Computed values

According to HSE06, Mn on W's site beside an adatom of H in free-standing monolayer 2H-WS2 (remark: may be a broken-symmetry spin state; such sites, shapes and spins missed their lab check) has a N_↑ − N_↓ (q = +1) of 1 Bohr magnetons and a N_↑ − N_↓ (q = 0) of 2 Bohr magnetons.

At the PBE0-D3(BJ)//ωB97X-D3(BJ) level, the gas-phase dissociative ionization e⁻ + Al(OMe) → Al + OCH3⁺ (rearranged) + 2 e⁻ (remark: not checked against measurements) shows a 0 K thermochemical threshold energy of 12.15 eV.

At the r²SCAN+rVV10 level, an N atom (bonded to 2 C and In, and to In of the surface) of intact adsorbed In(NMe2)3 on bare amorphous InGaZnO4 (coverage 0.86 per nm²) (remark: one small patch, and a learned potential made the glass) shows a distance from N to its nearest bonded C neighbour of 1.46 Å, a largest bond length d(N–C) of 1.47 Å, an internuclear distance of the nitrogen-indium bond of 2.31 Å, a d(N–In_surf) of 2.26 Å and a height relative to the topmost heavy atom of the surface before adsorption of 0.9 Å.

According to harmonic transition-state theory on optB88-vdW//rev-vdW-DF2, the reaction Mo(CH2CHCH2)Cp(CO)2* → Mo(cyclo[CCHCHCHCH])(CH2CHCH2)(CO)2* + H* on Mo(110) precovered with 11.4 H per nm² (1.75 nm² cell) (remark: the same calculation in rev-vdW-DF2 missed its lab check on clean surfaces' barriers; an adsorbed state may be short-lived; may be too fast, as any rise to the separated fragments isn't counted) has a log10 of the forward rate constant in s⁻¹ at 200 °C of -5.4, a log10 of the forward rate constant in s⁻¹ at 300 °C of -2.3 and a log10 of the forward rate constant in s⁻¹ at 400 °C of 0.0.

According to rev-vdW-DF2//r²SCAN+rVV10, MoCl5 adsorbed on a full inhibitor layer of acetic acid (bound by AcOH + OH* → C2H3O2* + H2O; 5.6 per nm²) on Cu2O(100) with 5.6×10¹⁴ cm⁻² bridging OH (copper native oxide model) (1.43 nm² cell) (remark: not checked against measurements; its electronic state is in doubt) has a molecular ΔE_ads (negative for binding) of -0.60 eV.

According to transition-state theory on ωB97M-V//r²SCAN+rVV10, HfCl4 adsorbed on a full inhibitor layer of aniline (bound by aniline + OH* → C6H6N* + H2O; 3.9 per nm²) on amorphous Ta2O5 with 4.7 OH per nm² (1.27 nm² cell, gas at 10 Pa) (remark: not checked against measurements; one patch of a glass that a learned potential made; the slab has a lower form; with estimated vibrations) has a base-10 logarithm of the equilibrium fractional coverage of the intact adsorbate at 250 °C, without reactions of -6.8.

At the r²SCAN on r²SCAN+rVV10 geometries level, a Hf atom (bonded to 4 F, and to 2 Cl of the surface) of intact adsorbed HfF4 on Si(100)-(2×1), with one Cl on each dimer atom (coverage 0.85 per nm²) (remark: at best metastable, as a reacted form is lower) shows a Hf Bader charge (ground state) of 2.69 e.

At the optB88-vdW//r²SCAN+rVV10 level, the reaction MoO2Cl2 → MoO2Cl* + Cl* at a full inhibitor layer of trimethoxy(propyl)silane (bound by Si(nPr)(OMe)3 + H* → SiC5H13O2* + CH4O; 2.5 per nm²) on a-HfO2 with an OH site density of 6.7 sites/nm² (1.19 nm² cell) (remark: not checked against measurements; from a constrained structure, not a true saddle; one patch of a glass that a learned potential made; the top may be a constrained point on the way into the layer) shows an apparent activation energy relative to the separated reactants of -0.18 eV and a transition-state destabilization by the inhibitor (positive if raised), inhibited minus uninhibited surface at their respective best sites of 1.34 eV.